Computed values

We ran PBEsol on HSE06 geometries on a Pt_Al center in sapphire (aluminium oxide) (charge 0, spin 1/2, about C1 symmetry, nucleus: Pt with 6 O at 2.00 to 2.19 Å, part of the defect and with the most spin) (remark: transition-metal guests' couplings missed their lab check; the orbital term is left out, and may be large) and found that its b(¹⁹⁵Pt) (A_∥ = a_iso + 2b) is 273 MHz.